Simulation summary

We ran r2SCAN meta-GGA on Li2Al2TiSi3O12 (space group No. 4) and found that its density is 2.38 g/cm³, its energy above competing phases is 55 meV/atom and its cohesive energy is 6.18 eV/atom. We ran r²SCAN+rVV10 on BaLuAgTe3 (space group No. 63) and found that its magnetic moment is 0.00 μB per atom. When SrCaSiO4 (space group No. 14) is calculated with r²SCAN+rVV10, the density is 4.08 g/cm³, the energy above competing phases is 5 meV/atom and the cohesive energy is 6.27 eV/atom. As measured, SrCaSiO4 (α'L, Pna21) has a density of 3.946 g/cm³ (X-ray density). We ran r2SCAN meta-GGA on YTh2 (space group No. 191) and found that its formation energy is 0.07 eV per atom. When TlScS2 (space group No. 166) is calculated with r2SCAN meta-GGA, the magnetic moment is 0.00 μB per atom. We ran DFT (PBEsol) on TiV4W8Hg2 (space group No. 12) and found that its mean surface energy of the equilibrium shape is 1.03 J/m², its share of the equilibrium shape on its main form of face is 76 %, its flatness of the equilibrium shape is 5.76, its elongation of the equilibrium shape is 1.01, its sphericity of the equilibrium shape is 0.57 and its formation energy of a 5 nm particle is 0.140 eV per atom. We ran DFT-LDA on a neutral missing carbon atom (Va_C) in TiV2C2 (space group No. 166) and found that its change of the net moment by a vacancy is 0.00 μB. When helium in an interstitial position (He_i) in half-Heusler HfRhSb is calculated with r2SCAN meta-GGA, the change of the cell's net moment with one He atom added is 0.00 μB.